{"compound": "Hf3N8Si3", "space_group": "C2, No. 5", "method": "HSE06 hybrid DFT", "average Hf-site bond length (4 nearest neighbors) [Å]": 2.072}
{"compound": "GeHfN8Si4", "space_group": "Pm, No. 6", "method": "r2SCAN meta-GGA", "average Hf-site bond length (4 nearest neighbors) [Å]": 1.976}